Simulation summary

Q: What does harmonic transition-state theory on r2SCAN+rVV10//rev-vdW-DF2 give for the reaction Rh(acac)(cod)* → Rh(cyclo[CH2CH2CHCHCH2CHCHCH])(acac)* + H* on Rh(211) precovered with 7.9 NH per nm² (1.78 nm² cell, acac: acetylacetonate, cod: 1,5-cyclooctadiene) (remark: the same calculation in rev-vdW-DF2 missed its lab check on clean surfaces' barriers; the surface itself rearranges; the slab's lower magnetic state isn't used; may be too fast, as any rise to the separated fragments isn't counted)?
A: The log10(kf/s⁻¹) at 200 °C is -0.3, the log10(kf/s⁻¹) at 300 °C is 2.0 and the log10(kf/s⁻¹) at 400 °C is 3.6.

Task: estimate the HSE06 on r2SCAN geometries result for an In atom (bonded to 6 O; 3.52 Å from the defect) at an O vacancy holding two H (charge +2; as one H on metal and a hydroxyl; the missing O was bonded to 3 In and 1 Ga; nearest metals In at 2.0 Å, In at 2.2 Å, Ga at 2.4 Å, In at 2.8 Å and In at 3.8 Å) in a-InGaO (In:Ga = 1:1) (remark: such values missed their lab check, which had only other elements; a learned potential made the glass).
Answer: ¹¹⁵In C_Q -104 MHz

Q: What does HSE06 (partly with r2SCAN force constants) + T-matrix and Boltzmann transport give for cobalt in an interstitial position (Co_i) in wurtzite AlN ([defect] = 1×10²⁰ cm⁻³, q = -1, ignoring scattering from mobile carriers) (remark: the same calculation in r2SCAN missed its lab check on dopants that give free carriers; the defect's scattering is probably a little low; from a small supercell, whose images affect the defect strongly)?
A: The mode-averaged phonon-defect scattering rate at ν = 2 THz is 1.1 ns⁻¹, the mode-averaged phonon-defect scattering rate at ν = 3 THz is 9.3 ns⁻¹, the mode-averaged phonon-defect scattering rate at ν = 4 THz is 120 ns⁻¹, the mode-averaged phonon-defect scattering rate at ν = 6 THz is 94 ns⁻¹, the mode-averaged phonon-defect scattering rate at ν = 8 THz is 140 ns⁻¹ and the mode-averaged phonon-defect scattering rate at ν = 12 THz is 150 ns⁻¹.

Q: What does PBEsol give for the band of the rock of CH3 bonded to C (mixed with the Mo-N stretch of N bonded to C and Mo; the highest in wavenumber of 4 such; one mode per cell) at the reacting site after the step N-H* + Mo(NtBu)2(NMe2)2 → N-Mo(NtBu)2(NMe2)* + HNMe2 on β-Si3N4(0001) with 6.0 NH2 and 6.0 NH per nm² (1.5 nm² cell) (remark: not checked against measurements; the product may have lower forms; rough, from few k-points)?
A: The IR band intensity per simulation cell (sum over both field directions parallel to the surface) is 8.9 km/mol.

Task: estimate the RPBE ΔSCF on r2SCAN+rVV10 geometries result for an N atom (bonded to 2 C and Hf) of intact adsorbed Hf(NEt2)4 on bare Ru(0001) (coverage 0.63 per nm²) (remark: its lab check passed, but had no case like this; the hole is probably overscreened in this small cell; a charge-transfer final state, so the main line may lie higher).
Answer: BE(N 1s) relative to the Fermi edge with single-line experimental calibration 397.79 eV

Task: estimate the HSE06 on r2SCAN geometries result for cubic SrTiO3 (Pm-3m) with H on 4.17% of the O sites (2.1×10²¹ cm⁻³) (periodic array of neutral dopants, at the undoped r2SCAN lattice, no spin-orbit coupling) (remark: not checked against measurements).
Answer: Fermi level relative to the conduction band minimum in the rigid-band model of the undoped host with the same number of electrons 0.242 eV and rigid-band DOS at EF of the host at the same n-type carrier concentration 1.5e+22 per eV per cm³

Task: estimate the ωB97X-D3(BJ) result for the product complex of the gas-phase protolysis Ti(N(CH3)2)2Cl2 + HI → Ti(N(CH3)2)Cl2I + HN(CH3)2 (singlet).
Answer: entropy minus the summed entropies of the isolated reactants, all at 1 bar and 298 K -162.3 J/(mol K) and q_Hirshfeld (first reactant fragment) 0.05 e

Q: What does LAK with a full core hole on r2SCAN geometries give for an O atom (neighbours Zn at 1.98 Å (which has 4 O), In at 2.19 Å (5 O), In at 2.30 Å (4 O), In at 2.34 Å (6 O); 3.65 Å from the defect) at an O vacancy (charge 0; the missing O was bonded to 2 In and 2 Zn; nearest metals Zn at 1.5 Å, In at 1.9 Å, In at 2.0 Å, Zn at 2.9 Å and Zn at 3.5 Å) in amorphous In-Ga-Zn-O (In:Ga:Zn = 5:1:3) (1 eV smearing, energy calibration from the experimental ZnO peak position) (remark: such values missed their lab check; a learned potential made the glass; the structure isn't a minimum in HSE06)?
A: The X-ray absorption onset E_onset at the O K edge (0.25 Mb criterion) is 531.09 eV, the centroid energy of the O K-edge absorption spectrum between 528 and 548 eV is 537.96 eV, the energy of the 1st of 3 peaks in the oxygen K-edge X-ray absorption spectrum is 532.5 eV, the E_peak (O K-edge XAS, 2nd of 3 peaks) is 536.7 eV and the O K-edge absorption peak energy (3rd of 3 peaks) is 543.4 eV.

Q: What does rev-vdW-DF2//r2SCAN+rVV10 give for the reaction 1/2 H2(g) → H(surface) on niobium (110) surface, bare before adsorption, with 26.1 × 10¹⁴ H atoms/cm² adsorbed (0.92 nm² surface cell) (remark: r2SCAN+rVV10 missed its lab check)?
A: The coverage-averaged reaction energy, 0 → this coverage is -0.67 eV and the mean differential reaction energy over the coverage step from 19.5 per nm² to this coverage is -0.43 eV.

Q: What does DD-PBE0 on HSE06 geometries give for Ca on Y's site next to N on O's site in cubic Y2O3 (Ia-3) (charge -1, spin 1/2, on the Y site with 6 O at a mean 2.28 Å, about C1 symmetry, nucleus: O with 4 Y at 2.26 to 2.31 Å, 3.0 Å from the atom with the most spin) (remark: the sign means little, as η is near 1)?
A: The ¹⁷O quadrupole coupling constant is 0.57 MHz.

Q: What does PBEsol + Landauer transport give for a symmetric Σ9 (221)[1-10] tilt boundary with Co-for-Ru substitution in RuAl (CsCl prototype) (with 3.75 solute atoms per square nanometre) (remark: the same calculation in r2SCAN missed its lab check on pure metals' clean boundaries; the functionals differ widely on the added resistance; what a magnetic solute adds depends strongly on the functional; the functionals differ on the solute's moment; may not be converged)?
A: The excess specific resistance relative to the clean boundary is 0.147 fΩ m², the specific resistance is 0.966 fΩ m², the R̄ is 57.1 % and the area-normalized Landauer conductance is 0.5912 ×10¹⁵ S/m².

Q: What does HSE06 give for the tin-tantalum pair (Sn_Hf–Ta_Hf) in m-HfO2 (most favourable atomic arrangement for each defect charge) (remark: its two charges lie on unlike sites or axes; not checked against measurements)?
A: The (+1/-1) charge transition level above the VBM at -1.5% hydrostatic volume change is 4.424 eV, the (+1/-1) charge transition level above the VBM at +1.5% hydrostatic volume change is 4.163 eV, the CTL (+1/-1) referenced to the valence band edge, -2% in-plane biaxial strain on (001) is 4.523 eV, the CTL (+1/-1) referenced to the valence band edge, +2% in-plane biaxial strain on (001) is 4.014 eV, the (+1/-1) charge transition level above the VBM at -1% strain under uniaxial stress along [100] is 4.357 eV and the (+1/-1) charge transition level above the VBM at +1% strain under uniaxial stress along [100] is 4.211 eV.

Task: estimate the r2SCAN on HSE06 geometries result for the sodium-sodium pair (Na_Mg–Na_Mg) in rock-salt MgO (charge -1, spin 1/2, about C2v symmetry, nucleus: Mg with 6 O at 2.03 to 2.12 Å, 2.05 Å from the atom with the most spin, mean of 2 alike) (remark: HSE06, which gave the structure, may spread the hole too far).
Answer: CQ(²⁵Mg) -3.60 MHz and spin-up minus spin-down electron count in the atom's Voronoi cell -0.002 electrons

Q: What does r²SCAN give for an additional O atom in a-Ni55W45 (not ZPE-corrected, mean across cells) (remark: not checked against measurements; the glass itself settled at a site, which makes this unsure; a cell of the glass isn't fully settled; a most stable site has a host atom moved to another place, and a lower one may have been missed; a learned potential made the glass)?
A: The lowest site solution energy per atom referenced to gaseous O2 in its triplet state is -2.38 eV.

Q: What does r²SCAN give for vacancy-assisted niobium migration in Mo3Si (Pm-3n) (substitutional on the Mo site, paired with V_Mo) (remark: not checked against measurements; activation energies built on it missed their lab check)?
A: The activation energy for migration in the [100] direction is 3.42 eV, the upper bound on the 3D migration barrier is 3.53 eV and the maximum saddle-point energy of the dopant-moving jumps, with the lowest dopant–vacancy pair as zero is 0.79 eV.

Q: What does optB88-vdW//rev-vdW-DF2 give for the bond scission of adsorbed CC(O)CO that gives CC(C)O* and O* on iridium (100) (remark: not checked against measurements)?
A: The ΔEr (each adsorbed species calculated separately) is 0.34 eV.

Task: estimate the rev-vdW-DF2 result for zinc cluster (n = 2) on a bare GaAs(110) substrate (before reaction with the surface) (remark: the same calculation in r2SCAN+rVV10 missed its lab check).
Answer: E(heaped or upright) − E(flat-lying) 0.21 eV

Q: What does PBEsol on r2SCAN geometries give for substitutional hafnium on the niobium site (Hf_Nb) in NbAl3 (I4/mmm) (remark: not checked against measurements)?
A: The solution energy of Hf relative to bulk Hf and bulk Nb is 0.27 eV.

Q: What does HSE06 give for interstitial Cl in amorphous In-Ga-Zn oxide (In:Ga:Zn = 2:1:1) (mean over sites, Fermi level at the conduction band minimum, against ½Cl2) (remark: a learned potential made the glass; not checked against measurements)?
A: The E_f (q = -1) is -0.83 eV.

Q: What does PBEsol ΔSCF on r2SCAN+rVV10 geometries give for an N atom (in C7H12HfNO; bonded to 2 C and Hf; accepting an H bond from O) of the adsorbed product of the step O-Hf(C5H5)(NMe2)2* + H2O → O-Hf(C5H5)(NMe2)(OH)* + HNMe2 (earlier: HfCp(NMe2)3 binds at O-H and loses NMe2 as HNMe2) on hydroxyl-covered monoclinic ZrO2(001) with a bridging OH density of 7.5 × 10¹⁴ cm⁻² (θ = 0.93 nm⁻²) (remark: not checked against measurements; the product may have lower forms)?
A: The core-level N 1s binding-energy shift relative to N bonded to 2 C and Hf in gaseous HfCp(NMe2)3, a mean over 3 such atoms is -0.57 eV.

Q: What does HSE06 give for the molybdenum-silicon pair (Mo_In–Si_In) in c-In2O3 (charge +2, spin 1, on the In site with 6 O at a mean 2.19 Å and the In site with 6 O at a mean 2.19 Å, about C1 symmetry, nucleus: In with 6 O at 2.12 to 2.33 Å, 3.4 Å from the atom with the most spin) (remark: rough, as it's sensitive to the k-mesh; the isotropic part lacks core polarization)?
A: The A(¹¹⁵In) principal value (smallest in magnitude) is 54.4 MHz, the principal ¹¹⁵In hyperfine coupling constant of intermediate magnitude is 54.6 MHz and the principal ¹¹⁵In hyperfine coupling constant of largest magnitude is 57.5 MHz.

Task: estimate the r2SCAN+rVV10 result for the reaction SnH4* → Sn vacancy + SnH4(g) at a top Sn atom (originally bonded to 5 O and 1 F) on fluorinated rutile SnO2 (110) facet with 9.3 × 10¹⁴ F atoms/cm² (1.29 nm² surface cell) (remark: not checked against measurements; a state may be metastable; sensitive to the slab's thickness; the last uptake includes an O atom's return to its site).
Answer: E_des of the etch product 1.05 eV

Task: estimate the CCSD(T)//ωB97X-D3(BJ) result for the vapor-phase ligand metathesis of AlHF2 with SiH4 giving AlH2F and SiH3F (remark: not checked against measurements; the saddle lies below the separated products).
Answer: enthalpy of activation at 298 K (singlet pathway, from separated reactants) 54.2 kJ mol⁻¹

Task: estimate the r²SCAN result for an O atom (bonded to 3 In and 1 Ga; 3.21 Å from the defect) at an O vacancy (charge 0; the missing O was bonded to 1 In, 1 Ga and 1 Zn; nearest metals Zn at 1.6 Å, Ga at 1.6 Å, In at 2.2 Å, Ga at 3.2 Å and Ga at 3.7 Å) in amorphous In-Ga-Zn-O (In:Ga:Zn = 3:2:1) (remark: not checked against measurements; a learned potential made the glass; with the core hole its sign may differ).
Answer: initial-state O 1s binding energy relative to the average for oxygen in the defect-free film 0.09 eV and O 1s BE shift (initial state only, same atom, defective minus pristine) -0.16 eV

Q: What does r2SCAN+rVV10 on rev-vdW-DF2 geometries give for an ordered monolayer of the amine C8H19N (R-NH2 → RNH2*, R = octyl) on clean hexagonal La2O3(0001) (packing density 2.99 molecules/nm², 2 per supercell) (remark: this kind of calculation missed its lab check; such changes were mostly too negative)?
A: The work function change upon coating (vacuum level shift, no band bending) is -1.12 eV.

Task: estimate the r²SCAN result for an O atom (bonded to 2 In and 2 Ga; 3.75 Å from the defect) at interstitial H (charge +1; as a hydroxyl; nearest metals Ga at 2.4 Å, Ga at 2.5 Å, In at 3.0 Å, Ga at 3.2 Å and Ga at 3.3 Å) in amorphous In-Ga oxide (In:Ga = 1:2) (remark: such values missed their lab check; a learned potential made the glass; includes a lasting rearrangement of the glass).
Answer: ¹⁷O NMR quadrupolar coupling parameter C_Q -2.11 MHz and quadrupolar asymmetry parameter ηQ 0.75

Q: What does optB88-vdW on rev-vdW-DF2 geometries give for an ordered monolayer of the phosphonic acid C10H6F17O3P (R-PO(OH)2 → RPO3* + H2, R = 1H,1H,2H,2H-perfluorodecyl) on clean Pt(111) single-crystal surface (packing density 3 molecules/nm², 1 per supercell) (remark: not checked against measurements; noisy by about 0.05 eV)?
A: The surface work function prior to functionalisation is 5.99 eV.

Task: estimate the DD-r2SCAN result for substitutional magnesium on the aluminum site (Mg_Al) in rhombohedral LaAlO3 (spin magnetic moments of 1 and 0 μB in charge states 0 and -1, respectively) (remark: from an extrapolated curve; such barriers missed their lab check, and real ones can be far lower).
Answer: classical barrier for hole capture at charge state -1 (configuration-coordinate diagram) 0.02 eV and non-radiative hole-capture barrier by Marcus theory, starting from charge state -1 0.05 eV

Q: What does spin-polarized r2SCAN+rVV10 on geometries relaxed without spin give for a shorted capacitor of polar (Pca21) Hf0.5Zr0.5O2 (001) on Ti-ended TiN(111) and under Mo(110) (8 cation planes thick, ordered alloy, rock-salt TiN and bcc Mo strained to fit the film, abrupt single-domain model, polarization counted from cubic fluorite, at the top electrode) (remark: the same calculation in r2SCAN+rVV10 missed its lab check; includes any change in the interface's bonding)?
A: The ΔφBn on switching P from pointing toward the electrode to pointing away from it is -0.16 eV.

Q: What does r2SCAN with a full core hole give for an O atom (neighbours Ga at 1.82 Å (which has 4 O), Zn at 2.06 Å (4 O), Zn at 2.06 Å (4 O), Zn at 2.07 Å (4 O)) in amorphous In-Ga-Zn-O (In:Ga:Zn = 1:1:2) (quenched sample no. 7, free of defects, convolved with a 1 eV broadening function, energies calibrated on the observed peak of ZnO) (remark: such values missed their lab check; a learned potential made the glass)?
A: The X-ray absorption onset E_onset at the O K edge (0.25 Mb criterion) is 532.29 eV, the centroid energy of the O K-edge absorption spectrum between 528 and 548 eV is 538.87 eV, the energy of the 1st of 3 peaks in the oxygen K-edge X-ray absorption spectrum is 534.8 eV, the E_peak (O K-edge XAS, 2nd of 3 peaks) is 539.5 eV and the O K-edge absorption peak energy (3rd of 3 peaks) is 544.0 eV.

Q: What does transition-state theory on HSE06-D3(BJ)//r2SCAN+rVV10 with a CCSD(T) cluster correction give for the reaction O-Si(OH)(OEt)2* + H2O → O-Si(OH)2(OEt)* + EtOH (co-reactant's ligand exchange; following O-H* + Si(OEt)4 → O-Si(OEt)3* + EtOH and then O-Si(OEt)3* + H2O → O-Si(OH)(OEt)2* + EtOH; the grafted Si is bonded to one O of the surface) on α-cristobalite SiO2(101) slab with 4.9 single Si–OH groups per square nanometer of surface (1.63 nm² supercell) (remark: r2SCAN+rVV10 missed its lab check on barriers; a higher saddle may lie on the way)?
A: The base-10 log of the elementary-step rate constant, in s⁻¹, from the adsorbed initial state at 300 °C is 0.0 and the base-10 log of the elementary-step rate constant, in s⁻¹, from the adsorbed initial state at 400 °C is 1.7.

Task: estimate the r²SCAN result for substitutional rhodium on the gallium site (Rh_Ga) in ordered Ga0.875Al0.125As (F-43m) (ordered compound, not a random alloy, Wyckoff site 4a, 4 × As at d_avg = 2.46 Å).
Answer: r_min(Rh–As), charge state q = -1 2.36 Å, Rh displacement from the ideal lattice site, charge state -1 0.08 Å, r_min(Rh–As), charge state q = -2 2.40 Å and Rh displacement from the ideal lattice site, charge state -2 0.10 Å